Simulation summary

crystal & symmetry & functional & result \\
\hline
Ag$_3$Au$_2$Y$_2$ & Cmmm & DFT (r2SCAN) & zz component of the Au electric-field-gradient tensor in its principal axis system 32.1 ×10²¹ V/m²; η$_Q$(Au) 0.96; magnitude of e²qQ/h at the Au site 424 MHz; highest nuclear quadrupole resonance frequency of gold 242 MHz \\
monoclinic IrBr2Cl & C2/m & r²SCAN+rVV10 & zz component of the Ir electric-field-gradient tensor in its principal axis system 3.35 ×10²¹ V/m²; η$_Q$(Ir) 0.19; magnitude of e²qQ/h at the Ir site 66.2 MHz; highest nuclear quadrupole resonance frequency of iridium 33.3 MHz \\
AuNiPdSc & I$\bar{4}$m2 & DFT (r2SCAN) & zz component of the Au electric-field-gradient tensor in its principal axis system -25.4 ×10²¹ V/m²; η$_Q$(Au) 0.00; magnitude of e²qQ/h at the Au site 336 MHz; highest nuclear quadrupole resonance frequency of gold 168 MHz \\
Hg$_2$O$_4$Pb & C2/m & DFT (r2SCAN) & zz component of the Hg electric-field-gradient tensor in its principal axis system -51.4 ×10²¹ V/m²; η$_Q$(Hg) 0.20; magnitude of e²qQ/h at the Hg site 481 MHz; highest nuclear quadrupole resonance frequency of mercury 242 MHz \\
AuMoPd$_2$ & R$\bar{3}$m & DFT (r2SCAN) & zz component of the Mo electric-field-gradient tensor in its principal axis system 1.42 ×10²¹ V/m²; magnitude of e²qQ/h at the Mo site 0.754 MHz; highest nuclear quadrupole resonance frequency of molybdenum 0.226 MHz \\
AuPd$_9$V$_2$ & P4/mmm & DFT (r2SCAN) & zz component of the Au electric-field-gradient tensor in its principal axis system 4.74 ×10²¹ V/m²; η$_Q$(Au) 0.00 \\
Ag$_3$Au$_2$Ca$_2$ & C2/m & DFT (r2SCAN) & zz component of the Au electric-field-gradient tensor in its principal axis system -23.8 ×10²¹ V/m²; η$_Q$(Au) 0.83 \\
BaAuZn2P & I4mm & DFT (r2SCAN) & zz component of the Au electric-field-gradient tensor in its principal axis system -9.94 ×10²¹ V/m²; η$_Q$(Au) 0.00 \\
Au$_2$Rb$_2$Se$_4$Th & C2/m & r²SCAN+rVV10 & zz component of the Au electric-field-gradient tensor in its principal axis system 19.4 ×10²¹ V/m²; η$_Q$(Au) 0.09 \\
Ge$_2$IrRhSr & P4/nmm & DFT (r2SCAN) & zz component of the Ir electric-field-gradient tensor in its principal axis system -10.3 ×10²¹ V/m²; η$_Q$(Ir) 0.00; magnitude of e²qQ/h at the Ir site 204 MHz; highest nuclear quadrupole resonance frequency of iridium 102 MHz \\
HgO$_6$PuRh & P$\bar{3}$1c & DFT (r2SCAN) & zz component of the Hg electric-field-gradient tensor in its principal axis system -7.34 ×10²¹ V/m²; η$_Q$(Hg) 0.00; magnitude of e²qQ/h at the Hg site 68.7 MHz; highest nuclear quadrupole resonance frequency of mercury 34.3 MHz \\
AuLa$_2$Mg$_4$Rh & Amm2 & DFT (r2SCAN) & zz component of the Au electric-field-gradient tensor in its principal axis system 28.7 ×10²¹ V/m²; η$_Q$(Au) 0.23; magnitude of e²qQ/h at the Au site 380 MHz; highest nuclear quadrupole resonance frequency of gold 192 MHz \\
AuSnIrSe3 & Cmcm & DFT (r2SCAN) & zz component of the Ir electric-field-gradient tensor in its principal axis system 13.6 ×10²¹ V/m²; η$_Q$(Ir) 0.72; magnitude of e²qQ/h at the Ir site 268 MHz; highest nuclear quadrupole resonance frequency of iridium 145 MHz \\
CrIrNV$_2$ & P4/mmm & DFT (r2SCAN) & zz component of the Ir electric-field-gradient tensor in its principal axis system -2.89 ×10²¹ V/m²; η$_Q$(Ir) 0.19; magnitude of e²qQ/h at the Ir site 57.0 MHz; highest nuclear quadrupole resonance frequency of iridium 28.7 MHz \\
YTiIr & P4/nmm & DFT (r2SCAN) & zz component of the Ir electric-field-gradient tensor in its principal axis system 4.45 ×10²¹ V/m²; η$_Q$(Ir) 0.00; magnitude of e²qQ/h at the Ir site 87.9 MHz; highest nuclear quadrupole resonance frequency of iridium 43.9 MHz \\
Pd2PtAl3 & P4/mmm & DFT (r2SCAN) & zz component of the Pt electric-field-gradient tensor in its principal axis system -2.15 ×10²¹ V/m²; η$_Q$(Pt) 0.00 \\